hybrid DFT (HSE06) predicts that antimony at the selenium position in monoclinic Ag2SeO3 (P21/c, #14) (1 of 8 replaced) (remark: doubtful: two programs disagree under PBEsol) has a substitution energy of 0.49 eV.
hybrid DFT (HSE06) gives tantalum at the antimony position (next to 6 Se) in rhombohedral Sb2Se2Te (R3m, #160) (1 of 14 replaced) (remark: doubtful: it includes the strain energy of another functional's geometry) a substitution energy of -0.26 eV.
SevenNet-l3i5 (machine-learned potential) predicts that lithium at the zinc position in trigonal Zn2Cu2Ca3Sb4 (P-3m1, #164) (1 of 6 replaced) has a substitution energy of -0.82 eV.
DFT (LDA) predicts that iridium at the phosphorus position in orthorhombic Ag3PS4 (Pmn21, #31) (1 of 4 replaced) (remark: doubtful: it includes the strain energy of another functional's geometry) has a substitution energy of 2.03 eV.
hybrid DFT (HSE06) predicts that sulfur at the arsenic position (site 2 of 2) in triclinic ordered In0.5Ga0.5As0.375Sb0.625 (P1, #1) (1 of 6 replaced) (remark: doubtful) has a substitution energy of 0.45 eV.
DFT-PBEsol predicts that sulfur at the oxygen position in cubic antiperovskite Ca3GeO (Pm-3m, #221) (1 of 8 replaced) has a substitution energy of 3.75 eV.
r2SCAN-L predicts that silicon at the carbon position in tetragonal ordered Hg0.5Zn0.5C2N2Se2 (I-4, #82) (1 of 8 replaced) (remark: doubtful: it includes the strain energy of another functional's geometry) has a substitution energy of 0.92 eV.
DFT-PBEsol predicts that silicon at the indium position in monoclinic InAsS (P21/m, #11) (1 of 8 replaced) has a substitution energy of 0.97 eV.
DFT (LDA) predicts that cadmium at the aluminum position in G-phase Al12Mn (1 of 24 replaced) (remark: doubtful: it includes the strain energy of another functional's geometry) has a substitution energy of 0.66 eV.
DFT-PBEsol gives phosphorus at the silicon position (site 2 of 5) in monoclinic Sn2Si5 (C2/m, #12) (1 of 30 replaced) a substitution energy of 0.35 eV.
AM05 predicts that C substituting for N (next to 3 Mg, 1 Ti and 2 Zr) in Mg2ZrTiN4 (P2/m) (1 in 16) (remark: doubtful: it includes the strain energy of another functional's geometry) has a substitution energy of 4.31 eV.
SCAN+rVV10 gives lutetium at the strontium position in tetragonal HfSrO3 (I4/mcm, #140) (1 of 6 replaced) (remark: doubtful: it includes the strain energy of another functional's geometry) a substitution energy of 2.69 eV.
hybrid DFT (HSE06) predicts that manganese at the niobium position in fergusonite NbYO4 (1 of 4 replaced) has a substitution energy of 6.53 eV.
MACE-MPA-0 (machine-learned potential) gives hafnium at the yttrium position in tetragonal NiRuY2 (P4/mmm, #123) (1 of 16 replaced) a substitution energy of -0.47 eV.
DFT (LDA) gives Ga substituting for Pt (site 2 of 2) in HfSnPt2Se8 (P2/m) (1 in 4) (remark: doubtful: it includes the strain energy of another functional's geometry) a substitution energy of -0.55 eV.
hybrid DFT (HSE06) predicts that gallium at the titanium position in rhombohedral TiCaSb2 (R-3m, #166) (1 of 7 replaced) has a substitution energy of 2.05 eV.
DFT (r2SCAN) predicts that Cu substituting for Co in Ru3CoAl4 (P4/mmm) (1 in 4) has a substitution energy of 0.15 eV.
PET-OMat-S (machine-learned potential) predicts that Sb substituting for Ge (next to 1 S and 2 Se) in Ge7S3SeTe3 (P1) (1 in 14) (remark: doubtful) has a substitution energy of 0.53 eV.
DFT (r2SCAN) gives Ni substituting for Co in Y2CoPtC (P4/mmm) (1 in 6) a substitution energy of -0.28 eV.
r2SCAN+rVV10 predicts that tungsten at the cadmium position in chalcopyrite CdSiAs2 (1 of 8 replaced) (remark: doubtful: it includes the strain energy of another functional's geometry) has a substitution energy of 3.53 eV.
MACE-MPA-0 (machine-learned potential) predicts that indium at the germanium position in orthorhombic Cr3GeC (Cmcm, #63) (1 of 6 replaced) has a substitution energy of 1.44 eV.
OFR2 gives Ag substituting for Au in YAu4 (C2/m) (1 in 24) (remark: doubtful: it includes the strain energy of another functional's geometry) a substitution energy of 0.29 eV.
r2SCAN+D3(BJ) gives bismuth at the vanadium position (next to 6 Se) in trigonal ordered MoVS1.5Se2.5 (P3m1, #156) (1 of 6 replaced) a substitution energy of 4.50 eV.
DFT-PBEsol predicts that arsenic at the germanium position (site 1 of 3) in orthorhombic HfPt3La2Ge4 (C222, #21) (1 of 12 replaced) has a substitution energy of 0.17 eV.
DFT (LDA) predicts that silicon at the gallium position in orthorhombic GaIn2P2Sb (Imm2, #44) (1 of 5 replaced) (remark: doubtful: it includes the strain energy of another functional's geometry) has a substitution energy of 1.20 eV.
PET-MAD-S 1.6 (machine-learned potential) gives lead at the palladium position in antiperovskite Cu3PdN (1 of 8 replaced) a substitution energy of 1.52 eV.
DFT-PBEsol gives antimony at the platinum position in orthorhombic PtTe5 (Cmmm, #65) (1 of 6 replaced) (remark: doubtful) a substitution energy of 0.78 eV.
r2SCAN+D3(BJ) gives magnesium at the indium position (site 4 of 6) in orthorhombic GaIn6PAs6 (Imm2, #44) (1 of 12 replaced) a substitution energy of 0.23 eV.
PET-OMat-S (machine-learned potential) gives In substituting for Mg in MgLa2Cu4Si3 (P-4m2) (1 in 4) a substitution energy of -0.06 eV.
DFT-PBEsol gives tungsten at the niobium position in triclinic Nb2TaV3C6 (P-1, #2) (1 of 4 replaced) a substitution energy of 1.30 eV.
DFT-PBEsol gives nickel at the chromium position in cubic CrW3 (Fm-3m, #225) (1 of 8 replaced) (remark: doubtful) a substitution energy of 0.77 eV.
DFT (LDA) predicts that vanadium at the titanium position in hexagonal Al2Ti (P63/mmc, #194) (1 of 12 replaced) (remark: doubtful: it includes the strain energy of another functional's geometry) has a substitution energy of 1.03 eV.